DFT results

hexagonal AlMoCo6 in P-6m2 (-1.6% isotropic strain within the (11-20) plane) was studied in DFT-PBE, where its lattice constant a equals 5.041 Å, its lattice constant c equals 4.034 Å, its density equals 8.773 g/cm³, its mean distance to the nearest neighbour equals 2.471 Å, its shortest distance from Mo to its first shell of neighbours equals 2.517 Å and its longest distance from Mo to its first shell of neighbours equals 2.583 Å.
ZnIn2O4 in Pnma (at 3 GPa) was studied in DFT-PBEsol, where its lattice constant a equals 10.41 Å, its lattice constant b equals 3.261 Å, its lattice constant c equals 10.34 Å, its density equals 6.796 g/cm³, its mean distance to the nearest neighbour equals 1.993 Å and its shortest distance from O to its first shell of neighbours equals 1.852 Å.
rhombohedral TiSi3O8 in R3m (-4.5% [1-100] uniaxial strain) was studied in DFT-PBEsol, where its lattice constant a equals 5.230 Å, its lattice constant c equals 27.21 Å, its density equals 1.948 g/cm³, its mean distance to the nearest neighbour equals 1.623 Å, its shortest distance from Ti to its first shell of neighbours equals 1.751 Å and its longest distance from Ti to its first shell of neighbours equals 1.817 Å.
monoclinic ordered GeS0.25Se0.75 in Pm (-0.75% [010] uniaxial strain) was studied in rev-vdW-DF2, where its lattice constant a equals 4.403 Å, its lattice constant b equals 3.811 Å, its lattice constant c equals 10.87 Å, its density equals 5.093 g/cm³, its mean distance to the nearest neighbour equals 2.541 Å and its shortest distance from Ge to its first shell of neighbours equals 2.440 Å.